Calculated properties

1. Al3 Hf1 Pd1 Rh2 Zr2 [Amm2, no. 38]: DFT-r2SCAN Hf 5d PDOS per atom integrated over occupied states 2.9, barycentre of the filled part of the Hf 5d band referenced to the Fermi energy -2.62 eV, Zr 4d PDOS per atom integrated over occupied states 2.9, barycentre of the filled part of the Zr 4d band referenced to the Fermi energy -2.45 eV, Rh 4d PDOS per atom integrated over occupied states 8.3, barycentre of the filled part of the Rh 4d band referenced to the Fermi energy -3.10 eV
2. cesium potassium tin fluoride (CsKSnF₆) [P312, no. 149]: DFT-r2SCAN Cs 5p PDOS per atom integrated over occupied states 6.0, centre of gravity of the occupied Cs 5p states with respect to the top of the valence band -3.81 eV, K 3p PDOS per atom integrated over occupied states 6.0, centre of gravity of the occupied K 3p states with respect to the top of the valence band -8.97 eV, Sn 5s PDOS per atom integrated over occupied states 0.5, centre of gravity of the occupied Sn 5s states with respect to the top of the valence band -4.77 eV
3. Ag3 Br6 Cl2 Os1 [C2/m, no. 12]: r2SCAN+rVV10 Cl 3p PDOS per atom integrated over occupied states 5.5, barycentre of the filled part of the Cl 3p band referenced to the Fermi energy -3.19 eV
4. MgCu₃Zn₃ intermetallic [P6₃/m, no. 176]: DFT-r2SCAN Cu 3d PDOS per atom integrated over occupied states 9.8, barycentre of the filled part of the Cu 3d band referenced to the Fermi energy -3.35 eV, Zn 3d PDOS per atom integrated over occupied states 10, barycentre of the filled part of the Zn 3d band referenced to the Fermi energy -7.78 eV